Simulation summary

According to HSE06 on r2SCAN geometries, an O atom (bonded to 2 Ga and 2 Zn; 3.97 Å from the defect) at an O vacancy (charge +2; the missing O was bonded to 2 In and 2 Zn; nearest metals In at 2.0 Å, Zn at 2.2 Å, Zn at 2.3 Å, Ga at 3.4 Å and Ga at 3.8 Å) in InGaZnO₄ (amorphous, low density, 5.24 g/cm³) (remark: such values missed their lab check; a learned potential made the glass; includes a lasting rearrangement of the glass; the sign means little, as η is near 1) has a quadrupole coupling C_Q of ¹⁷O of -2.86 MHz.